{"formula": "BiIn4Te3", "sg": "I4/mmm", "xc": "Meep, on r2SCAN+rVV10", "contrast of the mask's dense lines [%]": 94.1, "mask's difference in best focus between two pitches [nm]": 11.2}
{"formula": "Be2SnGeP4", "sg": "I-4", "xc": "perturbation theory (r2SCAN)", "electronic permittivity, as AMSET was given it": 9.7}
{"formula": "KIn5S8", "sg": "Cm, No. 8", "xc": "r2SCAN+rVV10, without spin-orbit coupling, over all directions", "electron effective mass [m_e]": 0.21}
{"formula": "ordered Mg0.8Zn0.2Se", "sg": "P2_1, No. 4", "xc": "DD-r2SCANH with spin-orbit coupling", "theoretical band gap [eV]": 4.16}